Calculated properties

| formula | space group | system | functional | effective mass of electrons [m0] |
|---|---|---|---|---|
| rhombohedral BiSbSeTe$_{2}$ | R3m | 2D sheet, N = 2 layers | rSCAN | 0.12 |
| CdAl4Sb2As2Se | Pm | - | DFT (PBEsol) | 0.11 |